DFT results

Compound & Space group & System & Theory & Result \\
\hline
SnZnSeTe & R3m & - & PBE+D3(BJ) & V/N 29.8 Å^3/atom \\
hexagonal ScHfSi (scandium hafnium silicide) & P6$_3$/mmc, no. 194 & - & MACE-MPA-0 (machine-learned potential) & shear modulus (VRH average) 52.62 GPa; Hill-averaged Young's modulus 136.0 GPa; C11 157.6 GPa; C12 95.89 GPa; C13 58.11 GPa; C33 245.5 GPa \\
chalcopyrite cadmium tin diphosphide & - & - & LDA & bulk modulus K 68 GPa \\
trigonal CdZnS$_2$ (cadmium zinc sulfide) & P3m1, no. 156 & P3m1 configuration, 25% heteroatomic pairs & r²SCAN & unit-cell parameter a 3.965 Å; cell length c 13.16 Å; calculated density 4.483 g/cm^3; average nearest-neighbor distance 2.403 Å \\
Al3PAs2 & P3m1 & - & GGA-PBEsol & C13 40.77 GPa; C33 149.2 GPa; C44 36.45 GPa; isotropic Poisson ratio (VRH) 0.272; H$_V$ (empirical estimate) 6.256 GPa; polycrystalline P-wave velocity 6.344 km s⁻¹ \\
Ir2RhAl3 & P4/mmm & - & GGA-PBE & softest optical mode frequency at q = 0 (negative if unstable) 89.69 cm⁻¹ \\
WMoSe2Te2 & Pm & - & GGA-PBE & near-Fermi-level density of states (DOS, window half-width ≈ 0.4 eV) 0.302 states/eV per atom \\
WPt3 & I4/mmm & - & vdW-DF-cx & computed VBM–CBM gap 0.00 eV \\